Computed values

With DFT (PBE), we obtain for ReBe2 in Fd-3m a volumetric mass density of 11.48 g/cm³, an energy relative to competing phases of 11 meV/atom, a cohesive energy of 5.46 eV per atom and a density of states at the Fermi level of 0.35 per eV per atom. Experimentally, ReBe2 (P63/mmc) has a density of 11.632 g/cm³ (X-ray density). Calculations on BaZn3Ge in I4mm with r2SCAN meta-GGA yield a volumetric mass density of 6.26 g/cm³, an energy relative to competing phases of 54 meV/atom, a cohesive energy of 2.42 eV per atom and a density of states at the Fermi level of 0.36 per eV per atom.